Computed values

With HSE06 ΔSCF on r²SCAN geometries, we obtain for an O atom (neighbours Ga at 1.86 Å (which has 4 O), Zn at 1.94 Å (4 O), Zn at 2.06 Å (4 O), Zn at 2.09 Å (5 O); 2.32 Å from the defect) at an O vacancy (charge +2; the missing O was bonded to 1 In and 3 Zn; nearest metals Zn at 2.1 Å, In at 2.2 Å, Zn at 2.7 Å, Zn at 2.8 Å and Ga at 3.3 Å) in InGaZnO4 in a low-density amorphous state at 5.53 g/cm³ (remark: not checked against measurements; a learned potential made the glass; without the cell's charged background, about 0.2 eV higher per unit of positive charge) an O 1s core-level binding energy shift relative to the O average in the defect-free film of 0.90 eV.